DFT results

Crystal	System	Theory	Remark	Result
thermal ALD of CoSi2 on Si-terminated CoSi2(111) from Co(iPr-amd)2, then SiHCl3, then H2	doses: 10 Pa for 2 s then 100 Pa for 10 s then 100 Pa for 10 s, with 5 s purges, iPr-amd: N,N'-diisopropylacetamidinate	a mean-field microkinetic model on optB88-vdW//rev-vdW-DF2 (worse than guessing on published processes)	this model missed its lab check; growth from the precursor alone may be false; the precursor already loosens a ligand as it lands; the model has no sink for the precursor's carbon, so any that stays limits growth; saturation is unsure, as dense layers rebuild the surface; self-limited growth, off the film's composition, with solid Si3N4 favoured; growth that counts as self-limited may still rise with the dose	net Co GPC at 400 °C 13 atoms/nm²; net Si GPC at 400 °C 3.0 atoms/nm²
thermal ALD of CoSi films on a (100)-oriented, Co/Si-terminated CoSi substrate by successive exposures to Co(1,4-diisopropyl-1,4-diazabutadiene)2 and Si3H8	doses: 10 Pa for 2 s then 100 Pa for 10 s, with 5 s purges, iPr-dad: 1,4-diisopropyl-1,4-diazabutadiene	a mean-field microkinetic model on optB88-vdW//rev-vdW-DF2 (worse than guessing on published processes)	this model missed its lab check; growth from the precursor alone may be false; the model has no sink for the precursor's carbon, so any that stays limits growth; no growth of CoSi, with solid C favoured; that may be false, as this functional puts deposition too far uphill	net Co GPC at 200 °C 0.00 atoms/nm²; net Si GPC at 200 °C 0.0062 atoms/nm²